Ba<sub>2</sub>SnBi<sub>2</sub>(100) surface (P4/mbm), 12.6 Å slab | DFT-PBEsol (remark: doubtful) | mean density of states in a window of roughly ±0.2 eV centred on E<sub>F</sub> 0.396 states/eV per atom
BaCaAs2 (P-6m2), (11-20) surface, 9.5 Å film | DFT-HSE06 | electron affinity 2.53 eV
ZnInAsTe (R3m) | DFT-PBEsol | lowest q = 0 optical phonon frequency ν<sub>opt</sub> (minus sign if imaginary) 40.21 cm⁻¹
Sr3Ca5LuAs6 (P31m), middle dopant pair | DFT-PBEsol | pair interaction energy (negative = attractive) 0.120 eV
Li<sub>2</sub>Ba<sub>2</sub>SbBi (P-6m2) | DFT-PBEsol | bulk elastic modulus 31 GPa
Tl<sub>5</sub>Br<sub>4</sub>I (I4/mmm) | DFT-PBEsol | mean high-frequency relative permittivity 5.734 | direction-averaged n(0) 2.394 [observed: Tl5Br4I (phase not stated): refractive index = 2.468 (at 589 nm)]
CoIn<sub>5</sub>(100) surface (I4/mcm), 3.5 Å slab | WC (remark: doubtful) | workfunction 3.45 eV
CrMn<sub>2</sub>Si(110) surface (P4/mmm), 5.9 Å slab | MACE-MPA-0 (machine-learned potential) | surface formation energy 2.06 J/m²